{"compound": "rocksalt barium sulphide", "space_group": "Fm-3m", "method": "r2SCAN+rVV10 and r2SCAN", "electron Fröhlich coupling constant": 2.10, "electron polaron binding energy [meV]": 69, "electron-polaron mass m_pol [m₀]": 0.69, "Fröhlich α (holes)": 3.03, "hole-polaron binding energy Eb [meV]": 101, "polaron effective mass mp* (holes) [m₀]": 1.8}